First-principles data

antipolar orthorhombic Hf$_{0.5}$Zr$_{0.5}$O$_2$ (Pbca) with 3.12 cat.% Al, 3.12 cat.% Y and charge-compensating oxygen vacancies (1.56% of O sites), zero stress, one Hf$_{15}$Zr$_{15}$AlYO$_{63}$ special quasirandom structure (SQS)
functional: r²SCAN+rVV10
volume per cation site: 33.29 Å³

Yb-doped, O-deficient tetragonal HfO$_2$ (P42/nmc) with Yb on 6.25% of cation sites and compensating vacancies on 1.56% of O sites, zero stress, one Hf$_{30}$Yb$_2$O$_{63}$ special quasirandom structure (SQS)
functional: r²SCAN+rVV10
volume per cation site: 33.01 Å³

antipolar orthorhombic (Pbca) ZrO2 with Si on 12.5% of the cation sites, with the dopants filling adjacent cation planes in turn, normal to the polar phase's c axis, stress-free, Zr28Si4O64 cell
functional: r²SCAN+rVV10
volume per cation site: 33.12 Å³

Ba-doped monoclinic Hf$_{0.5}$Zr$_{0.5}$O$_2$ (P21/c) with Ba on 3.12% of cation sites and charge-compensating vacancies on 1.56% of O sites, coherent with the (001) plane of the polar phase at -3% biaxial strain, in its own most stable orientation, one SQS supercell (Zr$_{16}$Hf$_{15}$BaO$_{63}$)
functional: r²SCAN+rVV10
volume per cation site: 33.48 Å³
mean in-plane stress (positive if tensile): -13.6 GPa

polar orthorhombic (Pca21) HfO$_2$ with Ca on 3.12% of the cation sites and compensating vacancies on 1.56% of the O sites, (001) thin film, in-plane biaxial strain -2%, one Hf$_{31}$CaO$_{63}$ quasirandom supercell, homogeneous ferroelectric switching along the polar/spacer layer-exchange path
functional: r²SCAN+rVV10
volume per cation site (at the transition state): 32.36 Å³
calculated band gap (at the transition state): 4.43 eV

zinc blende AlN with Y on 8.33% of the cation sites, stress-free, one quasi-random Al44Y4N48 cell
functional: r²SCAN+rVV10
volume per cation site: 21.85 Å³

polar orthorhombic (Pca21) Hf0.5Zr0.5O2 with Ca on 3.12% of the cation sites and compensating vacancies on 1.56% of the O sites, (111) film at +2% biaxial strain, one quasi-random Zr16Hf15CaO63 cell, uniform polarization reversal through the tetragonal structure
functional: r²SCAN+rVV10
remark: the tetragonal structure is no minimum here, so the path may pass by others
volume per cation site (at the transition state): 34.11 Å³
calculated band gap (at the transition state): 4.33 eV

polar orthorhombic (Pca21) ZrO$_2$ with Bi on 6.25% of the cation sites and compensating vacancies on 1.56% of the O sites, zero stress, one Zr$_{30}$Bi$_2$O$_{63}$ special quasirandom structure (SQS)
functional: r²SCAN+rVV10
volume per cation site: 34.42 Å³
mean polar displacement of the anions from their fluorite sites: 0.275 Å

sphalerite-structure AlN:(Zn,Mo) with 6.25 at.% Zn and 2.08 at.% Mo relative to all cations, zero stress, one Al$_{44}$Zn$_3$MoN$_{48}$ special quasirandom structure (SQS)
functional: r²SCAN+rVV10
volume per cation site: 21.10 Å³

polar orthorhombic (Pca21) Hf0.5Zr0.5O2 with Ge on 3.12% of the cation sites and uncompensated vacancies on 3.12% of the O sites, stress-free, one quasi-random Zr16Hf15GeO62 cell, uniform polarization reversal through the tetragonal structure
functional: r²SCAN+rVV10
volume per cation site (at the transition state): 33.65 Å³
calculated band gap (at the transition state): 1.88 eV

polar orthorhombic (Pca21) HfO$_2$ with Mn on 6.25% of the cation sites and compensating vacancies on 3.12% of the O sites, σ = 0, Hf$_{30}$Mn$_2$O$_{62}$ SQS (one configuration), lowest path found for P reversal of 32 f.u., no constraint on the path
functional: r²SCAN+rVV10
volume per cation site (at the transition state): 32.89 Å³
calculated band gap (at the transition state): 2.17 eV

Sc-doped, O-deficient tetragonal Hf$_{0.5}$Zr$_{0.5}$O$_2$ (P42/nmc) with Sc on 6.25% of cation sites and compensating vacancies on 1.56% of O sites, coherent with the (001) plane of the polar phase at 0% biaxial strain, in its own most stable orientation, one SQS supercell (Hf$_{15}$Zr$_{15}$Sc$_2$O$_{63}$)
functional: r²SCAN+rVV10
volume per cation site: 33.42 Å³
mean in-plane stress (positive if tensile): 1.4 GPa

polar orthorhombic (space group No. 29, Pca2_1) Hf$_{0.5}$Zr$_{0.5}$O$_2$ containing V on 12.5% of cation sites and compensating cation-site vacancies on 3.12% of cation sites, zero stress, single Zr$_{14}$Hf$_{13}$V$_4$O$_{64}$ SQS cell, homogeneous polarization switching with polar and spacer layers interchanged
functional: r²SCAN+rVV10
volume per cation site (at the transition state): 33.52 Å³
calculated band gap (at the transition state): 1.98 eV

Lu-doped layered hexagonal Al$_{0.75}$Sc$_{0.25}$N (8.33% of cation sites, layers held flat), zero stress, one Al$_{32}$Sc$_{12}$Lu$_4$N$_{48}$ special quasirandom structure (SQS)
functional: r²SCAN+rVV10
volume per cation site: 22.18 Å³
c/a ratio: 1.254

Gd-doped layered hexagonal GaN (16.7% of cation sites, layers held flat), in-plane lattice fixed to that of wurtzite (0001) at +3% biaxial strain, one Ga$_{40}$Gd$_8$N$_{48}$ special quasirandom structure
functional: r²SCAN+rVV10
volume per cation site: 24.28 Å³
c/a ratio: 1.441
mean in-plane stress (positive if tensile): -3.4 GPa

Mg-doped monoclinic ZrO$_2$ (P21/c) with Mg on 6.25% of cation sites and charge-compensating vacancies on 3.12% of O sites, coherent with the (111) plane of the polar phase at +2% biaxial strain, in its own most stable orientation, one SQS supercell (Zr$_{30}$Mg$_2$O$_{62}$)
functional: r²SCAN+rVV10
volume per cation site: 33.97 Å³
mean in-plane stress (positive if tensile): -1.7 GPa

zinc blende AlN with B on 8.33% of the cation sites and Lu on 8.33% of the cation sites, stress-free, one quasi-random Al40B4Lu4N48 cell
functional: r²SCAN+rVV10
volume per cation site: 20.83 Å³

Pca2₁ Hf$_{0.5}$Zr$_{0.5}$O$_2$ with Sc on 3.12% and P on 3.12% of the cation sites, zero stress, one Hf$_{15}$Zr$_{15}$ScPO$_{64}$ special quasirandom structure (SQS)
functional: r²SCAN+rVV10
volume per cation site: 33.57 Å³
mean polar displacement of the anions from their fluorite sites: 0.257 Å

orthorhombic Pca2_1 ZrO$_2$:Ce with Ce on 12.5% of cation sites and the dopants put into adjacent cation planes in turn, the planes normal to the polar phase's c axis, unclamped Zr$_{28}$Ce$_4$O$_{64}$ supercell, homogeneous polarization inversion that interconverts the polar and nonpolar layers
functional: r²SCAN+rVV10
volume per cation site (at the transition state): 34.81 Å³
calculated band gap (at the transition state): 2.42 eV

wurtzite GaN co-doped with Mg (12.5% of cation sites) and Si (12.5% of cation sites), unstressed, one Ga$_{36}$Mg$_6$Si$_6$N$_{48}$ SQS, uniform polarity inversion across the flat-layer hexagonal state
functional: r²SCAN+rVV10
volume per cation site (at the transition state): 21.62 Å³
c/a ratio (at the transition state): 1.376
calculated band gap (at the transition state): 1.94 eV

non-polar orthorhombic (Pbcn) HfO2 with Mg on 3.12% of the cation sites and compensating vacancies on 1.56% of the O sites, clamped to the polar phase's (111) plane at +3% biaxial strain, in its own lowest orientation, one quasi-random Hf31MgO63 cell
functional: r²SCAN+rVV10
volume per cation site: 36.08 Å³
mean in-plane stress (positive if tensile): 3.0 GPa

w-Al$_{0.75}$Sc$_{0.25}$N:Y with Y at 16.7% of cation sites, unstressed, one Al$_{28}$Sc$_{12}$Y$_8$N$_{48}$ SQS, uniform polarity inversion across the flat-layer hexagonal state
functional: r²SCAN+rVV10
volume per cation site (at the transition state): 23.67 Å³
c/a ratio (at the transition state): 1.267
calculated band gap (at the transition state): 1.77 eV

zinc blende GaN with As on 8.33% of the anion sites, supercell of Ga$_{48}$N$_{44}$As$_4$, σ$_{ij}$ = 0 for all components
functional: r²SCAN+rVV10
volume per cation site: 24.04 Å³

Ga-doped layered hexagonal Al$_{0.83}$Sc$_{0.17}$N (50% of cation sites, layers held flat), zero stress, one Ga$_{24}$Al$_{16}$Sc$_8$N$_{48}$ special quasirandom structure (SQS)
functional: r²SCAN+rVV10
volume per cation site: 21.87 Å³
c/a ratio: 1.318